Crystal	Symmetry	Method	Remark	Mixing energy relative to La2Sn and Ca2Sn in the P63/mmc structure [meV per atom]
CaLa3Sn2	P-3m1, no. 164	PBE	doubtful: the cell and its end members may not have kept one structure	20.87
CaLaSn	P6_3/mmc, no. 194	PBE	doubtful: the cell and its end members may not have kept one structure	12.43